Calculated properties

With MACE-MPA-0 (machine-learned potential), we obtain for an isolated sheet of MgPbO2 (P4mm) (1L) (remark: doubtful: it includes the strain energy of another functional's geometry) a formation energy of -1.80 eV per atom.

With MACE-MPA-0 (machine-learned potential), we obtain for Hf2ZrTiO8 (P-42m) a formation energy of -3.51 eV per atom.